We ran hybrid DFT (HSE06) on a defect pair of Al-site Ga and N-site O in w-AlN (charge 0, spin 1/2, about Cs symmetry, nucleus: N with 4 Al at 1.89 to 1.90 Å, 3.6 Å from the atom with the most spin, mean of 2 alike) (remark: this charge is never the stable one) and found that its isotropic ¹⁴N hyperfine coupling a is 6.61 MHz, its axial ¹⁴N hyperfine coupling b (A∥ = a + 2b) is 0.47 MHz, its quadrupole coupling eQVzz/h of ¹⁴N is 0.25 MHz, its field-gradient asymmetry η is 0.77, its net spin on the atom (in its Voronoi cell) is 0.013 electrons and its net s spin on the atom (in its PAW sphere) is 0.002 electrons.